| crystal | symmetry | case | method | remark | result |
|---|---|---|---|---|---|
| diniobium nitride | P3̄1m | vacancy-mediated migration of Ni, substituting for Nb, as a complex with a vacant Nb site | HSE06 on r2SCAN geometries | not checked against measurements; a hybrid on so coarse a k-mesh is unreliable in a metal; activation energies built on it missed their lab check | in-plane migration barrier, (001) plane 3.14 eV |
| bare TiN(100) | - | reaction Ru(tmm)(CO)3 → Ru(tmm)(CO)2* + CO* (Ru(tmm)(CO)3 = tricarbonyl(trimethylenemethane)ruthenium) at a full inhibitor layer of benzotriazole (bound by benzotriazole → C6H4N3* + ½ H2; 5.0 per nm²), less one molecule per cell,, 1.78 nm² cell | optB88-vdW//r2SCAN+rVV10 | not checked against measurements; a higher saddle may lie on the way; from a constrained structure, not a true saddle | energy of the transition state with respect to the separated reactants 2.59 eV; activation barrier relative to the adsorbed state 3.16 eV; change in transition-state energy due to the inhibitor (inhibited − uninhibited, most favorable site on each) 3.16 eV |
| amorphous InGaZnO4 | - | In atom (neighbours O at 2.04, 2.07, 2.12, 2.20 and 2.33 Å; nearest metal Zn at 3.24 Å), defect-free, quenched sample 6 | r2SCAN meta-GGA | not checked against measurements; a learned potential made the glass | In 1s BE shift (initial state only) vs. mean In BE of the defect-free film -0.34 eV |
| aqueous cleavage of the Sn-O bond of Sn(CH3)(OH)2-OSn(OH)2CH3 (a cluster model of a tin-oxo resist) by HO2⁻ (keeping its O-O bond) | - | with 3 extra explicit water molecules and 1 M etchant, route where the new group first attaches to the metal | ωB97M-V/C-PCM//B3LYP-D4 | this method missed its lab check; the change with temperature is unreliable; rough, as its top isn't a saddle; the metal has fewer neighbors than in many solids, so may react far more easily than its film; the metal may hold too few waters; ωB97M-V's barriers on metals are below measured ones; forms with a further bridge, which can be much lower, were left out | decadic logarithm of the Eyring–Polanyi rate per bond in s⁻¹ at 80 °C with etchant at 1 mol dm⁻³ 6.2 |
| (404̄5) twin–matrix interface in TaN (structure type WC) | - | - | r2SCAN meta-GGA | a lower structure may exist | minimum N–N separation 2.60 Å; smallest distance between an nitrogen atom and any tantalum atom 2.03 Å; minimum Ta–Ta separation 2.70 Å |
| unsupported (101) nanosheet comprising 4 cationic layers of orthorhombic Pca21-HfO₂ | - | polar axis [001], no adsorbates | r2SCAN+rVV10 | not checked against measurements | relative energy of the parent bulk polymorph, referenced to bulk monoclinic P21/c 44.8 meV per cation; vacuum level on the side the polarization points toward minus that on the opposite side -1.14 eV |
| amorphous InGaO_x (In/Ga = 1/5) | - | O atom (bonded to 1 In and 2 Ga; to 2 In and 2 Ga without the defect; 2.67 Å from the defect) at interstitial H (charge -1; as a hydroxyl; nearest metals Ga at 2.3 Å, Ga at 2.4 Å, In at 2.6 Å, Ga at 2.8 Å and Ga at 3.0 Å) | r2SCAN meta-GGA | such values missed their lab check; a learned potential made the glass; metals trap two of the electrons, and in HSE06 such forms are almost never as stable as charge +1 | nuclear quadrupole coupling constant C_Q of ¹⁷O 4.68 MHz; EFG asymmetry parameter η 0.22 |
| the coincidence interface of NiAl(110) with O-terminated α-quartz SiO2(0001) | - | matched at 15:8 surface cells, rotated by 30°, SiO2 strained by 2.9% and 0.8% | DFT (PBEsol) | the same calculation in r2SCAN missed its lab check; an idealized interface; a lower structure may exist; the partner has distorted; the bare oxygen-rich face may have a lower form; its electronic or magnetic state is unsure | interfacial work of separation, each face keeping its own interfacial atoms 5.41 J m-2 |
| Si(111) with a single hydrogen atom chemisorbed on each first-layer silicon atom | - | etch step (*Si)3Si• + HBr(g) → (*Si)3SiBr + H(g) (the dangling bond taking Br from HBr), 1.15 nm² surface cell | transition-state theory on HSE06-D3(BJ)//r2SCAN+rVV10 | this method missed its lab check on barriers; semilocal DFT tends to lower or remove radicals' barriers | base-10 logarithm of the reaction rate in s⁻¹ per unoccupied site, starting from the gaseous reactant at 1 Torr and 25 °C 0.6; base-10 logarithm of the reaction rate in s⁻¹ per unoccupied site, starting from the gaseous reactant at 1 Torr and 250 °C 2.1; base-10 logarithm of the reaction rate in s⁻¹ per unoccupied site, starting from the gaseous reactant at 1 Torr and 600 °C 3.1; log10 k (k in s⁻¹, reaction from the adsorbed state, 25 °C) 4.9; log10 k (k in s⁻¹, reaction from the adsorbed state, 250 °C) 8.7; log10 k (k in s⁻¹, reaction from the adsorbed state, 600 °C) 10.8 |
| substitutional Zr at the Al site of the Σ5 (310)[001] symmetric tilt grain boundary in CsCl-type NiAl | - | lowest-energy site, one solute atom per 0.78 nm² | r2SCAN meta-GGA | - | shortest Zr-Ni distance from the solute 2.52 Å; shortest Zr-Al distance from the solute 2.94 Å; Zr solute Voronoi volume 14.7 Å3 |
| solid W(C9H12)(CO)3 (C9H12 has SMILES [CH2-]CCC[c-]1cccc1) | - | P21/c molecular crystal with 4 formula units in the primitive unit cell | rev-vdW-DF2 | - | average W–C bond length 2.234 Å; minimum intermolecular H–H distance 2.14 Å; shortest O···H contact between neighbouring molecules 2.45 Å; shortest C···H contact between neighbouring molecules 2.77 Å; shortest W···O contact between neighbouring molecules 4.33 Å |
| gaseous RuI2(CO)3 | - | name: tricarbonyldiiodoruthenium | ωB97M-V//ωB97X-D3(BJ) | not checked against measurements; includes a large, rough spin-orbit shift | first vertical ionization energy 8.52 eV |
| OH-terminated β-Ga₂O₃(010) with 5.8 terminal OH/nm² plus 5.8 bridging OH/nm² | - | reaction O-H* + O-GaEt2* → (O)2GaEt* + C2H6 (later ligand exchange; following O-H* + GaEt3 → O-GaEt2* + C2H6; the grafted Ga is bonded to one O and one OH of the surface), 1.37 nm² surface cell | r2SCAN+rVV10 | - | d(H–C) at the TS (bond formed) 1.39 Å; d(Ga–O) at the TS (bond formed) 2.10 Å; TS bond length of the O–H bond that is cleaved 1.25 Å; TS bond length of the Ga–C bond that is cleaved 2.21 Å; minimum possible magnitude of the imaginary frequency at the saddle point 1085 cm⁻¹ |
| a-SiO₂ terminated by OH at an areal density of 4.1 nm⁻² | - | band of the symmetric C-H stretch of CH3 bonded to Si (2 modes per cell) at the reacting site before the step O-H* + O-SiMe2(NMe2)* → (O)2SiMe2* + HNMe2 (earlier: SiMe2(NMe2)2 binds at O-H and loses NMe2 as HNMe2), cell area 1.5 nm² | r2SCAN+rVV10 | one small patch, and a learned potential made the glass | mean bond length ⟨r⟩ of the stretching bonds 1.094 Å; longitudinal interatomic force constant (Cartesian IFC) of the bond 30.1 eV/Å² |
| gaseous GeH(GeH3) | - | name: (germyl)hydridogermanium | ωB97X-D3(BJ) | - | distance from the germanium centre to a ligand hydrogen atom 1.587 Å; r(Ge-Ge) 2.466 Å; Ge-Ge-H angle (at the central atom) 89 degrees |
| Si vacancy with added 3 H near the interface of HfO2/SiO2 on Si0.75Ge0.25(001) strained to Si | - | 3.1 Å into the Si₀.₇₅Ge₀.₂₅ from interface 1, its upper (001) face against SiO₂ | HSE06 hybrid DFT | one site in one model; the defect moves or rebonds away from this site; an unsure charge correction; not checked against measurements | passivation energy referenced to molecular H₂ (negative = exothermic, EF at mid-gap of Si₀.₇₅Ge₀.₂₅) 1.52 eV |
| cyclo[CH2CH2CH2CH2CHCH] adsorbed on Al-terminated γ-TiAl(110) | - | - | rev-vdW-DF2 | - | zero-point energy change on adsorption (ΔZPE) 0.01 eV; sum of net atomic Bader charges over the adsorbate -0.08 e; ΔWF on adsorption, 1.37 nm² per adsorbate -0.45 eV; highest harmonic wavenumber of the adsorbate 3045 cm⁻¹ |
| amorphous In-Ga-Zn oxide (In:Ga:Zn = 1:3:2) | - | O atom (bonded to 1 Ga and 2 Zn; 3.35 Å from the defect) at interstitial H (charge -1; as a hydroxyl; nearest metals Zn at 2.6 Å, In at 2.6 Å, In at 2.7 Å, Ga at 3.0 Å and Ga at 3.1 Å) | HSE06 on r2SCAN geometries | such values missed their lab check; a learned potential made the glass; metals trap two of the electrons, and in HSE06 such forms are almost never as stable as charge +1 | nuclear quadrupole coupling constant C_Q of ¹⁷O 5.96 MHz |
| CH2CCHCCH adsorbed on Mo(111) | - | - | optB88-vdW//rev-vdW-DF2 | the same calculation in rev-vdW-DF2 missed its lab check on binding energies | ΔG of adsorption at 200 °C and a pressure of 10 Pa, harmonic adsorbate model -3.44 eV; ΔG of adsorption at 300 °C and a pressure of 10 Pa, harmonic adsorbate model -3.12 eV; ΔG of adsorption at 400 °C and a pressure of 10 Pa, harmonic adsorbate model -2.79 eV |
| stack of α-In2Se3 (fourfold side down), α-In2Se3 (fourfold side down) and α-In2Se3 (fourfold side up) (bottom to top) in AbBcA CaAbC BaCcB stacking | - | registry given bottom first, anions in caps | DFT-LDA | not checked against measurements; rough, as the gap is nearly or fully closed; a negative gap means that bands overlap | computed bandgap -0.12 eV |
| non-crystalline In–Ga–Zn oxide with [In]:[Ga]:[Zn] = 2:1:3 | - | In atom (bonded to 5 O; 3.08 Å from the defect) (the higher in shift of 2 such) at an O vacancy holding one H (charge -1; as H on metal; the missing O was bonded to 1 In, 2 Ga and 1 Zn; nearest metals Ga at 1.3 Å, In at 1.7 Å, Zn at 2.7 Å, Ga at 3.1 Å and Zn at 3.3 Å) | r2SCAN meta-GGA | not checked against measurements; a learned potential made the glass; metals trap two of the electrons, and in HSE06 such forms are almost never as stable as charge +1; without the cell's charged background, about 0.2 eV higher per unit of positive charge; with the core hole its sign may differ | In 1s BE shift (initial state only) vs. mean In BE of the defect-free film 0.03 eV; defect-induced initial-state shift in the In 1s binding energy of the same atom 0.10 eV |
| aqueous cleavage of the Si-H bond of Si(SiH3)(PH2)(OH)-H (a cluster model of silicon with phosphorus) by F⁻ | - | 1 M etchant, 3 more waters treated explicitly, associative channel, distinct from the lowest-lying path found | ωB97M-V/C-PCM//B3LYP-D4 | this method missed its lab check | Gibbs energy of activation at 25 °C taken as the largest increase from the reactants or any preceding minimum 77.6 kJ/mol |
| gallium(III) nitride | P6₃mc | wurtzite, under hydrostatic tensile stress | RPBE | - | stress under hydrostatic tension at 11% mean linear strain 24.2 GPa; stress under hydrostatic tension at 11.5% mean linear strain 24.3 GPa |
| S substituting for Cu at the metastable form of the coincidence interface of Al-terminated θ-CuAl2(001) with Ta-terminated WC-type TaN(0001) | - | 1 solute per 1.08 nm², 3:15 surface unit cell match, twist angle 15°, TaN strain 0.1% and -3.7% | RPBE | the same calculation in r2SCAN missed its lab check; an idealized interface, with no sites tried inside the TaN; the clean interface may be only metastable; a lower, rearranged form isn't counted; the conductor would break within itself first; the fracture surfaces are metastable | Rice-Wang ΔW_sep per solute, solute retained on the cleaved CuAl₂ surface (< 0 embrittling) -0.86 eV |
| aqueous half-reaction [RuF2(H2O)4]²⁺ + e⁻ ⇌ [RuF2(H2O)4]⁺ | - | - | r2SCAN-D4/SMD//B3LYP-D4 with no outer waters and a literature proton hydration energy | the same calculation in ωB97M-V/SMD missed its lab check; the method's mean absolute error on like measurements is 0.26 V | standard reduction potential E° versus the standard hydrogen electrode 1.12 V |
| reaction ScCp2Cl* + H* → ScCpCl* + CpH* on Al/Sc-terminated Al3Sc(111) | - | - | RPBE//rev-vdW-DF2 | DFT didn't follow the whole path; an earlier saddle may be higher | transition-state energy relative to the separately adsorbed reactants 1.19 eV |
| magnesium metal | P6₃/mmc | slip by 1/3[2-1-10] on (0001) | PBEsol on r2SCAN geometries | not checked against measurements | unstable stacking fault energy γ_usf with relaxation only normal to the slip plane 278 mJ/m² |
| reaction Ni(CH2CHCH2)(Cp)* + O* → Ni(CH2CHCH)(Cp)* + OH* on Ni(111) | - | - | harmonic transition-state theory on optB88-vdW//rev-vdW-DF2 | the same calculation in rev-vdW-DF2 missed its lab check on barriers | log10(kf/s⁻¹) at 200 °C, per site at unit coverages 2.3; log10(kf/s⁻¹) at 300 °C, per site at unit coverages 4.1; log10(kf/s⁻¹) at 400 °C, per site at unit coverages 5.4; log10 of the reverse rate coefficient in s⁻¹ per surface site at 300 °C, for unit coverages of the reacting species -7.4 |
| sulfur at the coincidence-lattice interface of iridium (111) with the titanium-terminated (111) face of TiN | - | 1 solute per 1.02 nm², 16:13 surface unit cell match, twist angle 13.9°, TiN strain 0.8% and 0.8% | DFT (PBEsol) | the same calculation in r2SCAN missed its lab check; an idealized interface, with no sites tried inside the TiN; the conductor would break within itself first | Rice-Wang ΔW_sep per solute, solute retained on the cleaved TiN surface (< 0 embrittling) -4.89 eV |
| the reaction CH3CH2CH2CH2* → CH3CH2CH2CH* + H* on Si-terminated Mo3Si(110) | - | - | RPBE//rev-vdW-DF2 | not checked against measurements | energy of reaction with all species adsorbed separately 0.86 eV |
| isolated slab with 8 metal-atom layers built from bulk antipolar Pbca Hf₀.₅Zr₀.₅O₂ in the (210) orientation | - | hkl relative to a 10.0 Å × 5.2 Å × 5.1 Å cell, alternating Hf and Zr cation planes, unpassivated | PBEsol on r2SCAN+rVV10 geometries | not checked against measurements | surface energy σ (mean of both faces) 1.58 J m-2; energy with respect to the bulk monoclinic (P21/c) phase 494.2 meV per cation; relative energy of the parent bulk polymorph, referenced to bulk monoclinic P21/c 41.1 meV per cation; magnitude of the vacuum-level step across the film 0.10 eV |
| a-Al₂O₃ with an OH site density of 7.2 sites/nm² | - | reaction O-[C3H9Si]* + MoF6 → O-MoF5* + [C3H9Si]F at a full inhibitor layer of (dimethylamino)trimethylsilane (bound by SiMe3(NMe2) + H* → SiC3H9* + C2H7N; 2.7 per nm²), 1.11 nm² supercell | rev-vdW-DF2//r2SCAN+rVV10 | not checked against measurements; one patch of a glass that a learned potential made; the slab has a lower form | energy of the transition state with respect to the separated reactants 0.74 eV; activation barrier relative to the adsorbed state 1.10 eV; reaction energy from the separated reactants to the adsorbed products -0.85 eV; E(separated products) − E(separated reactants) -1.06 eV |